Computed values

| formula | symmetry | theory | result | measured |
|---|---|---|---|---|
| LiCoMnO<sub>4</sub> | No. 74 | PBE | maximum on-site magnetic moment 2.43 μ_B; magnetization 0.00 T; energy advantage of parallel spin alignment over the best alternative arrangement -5 meV per magnetic atom | - |
| manganese(II) iodide | No. 122 | r2SCAN+U+rVV10 | maximum on-site magnetic moment 4.50 μ_B; magnetization 0.00 T; energy advantage of parallel spin alignment over the best alternative arrangement -33 meV per magnetic atom | MnI2 (hexagonal, P-3m1): ordered moment = 4.6 μB (for Mn, neutron diffraction) |
| KRuO<sub>3</sub> | No. 148 | r2SCAN | maximum on-site magnetic moment 1.59 μ_B; magnetization 0.48 T | - |
| Co<sub>3</sub>PdF<sub>12</sub> | No. 2 | r2SCAN+U | maximum on-site magnetic moment 3.10 μ_B; magnetization 0.18 T; energy advantage of parallel spin alignment over the best alternative arrangement -75 meV per magnetic atom | - |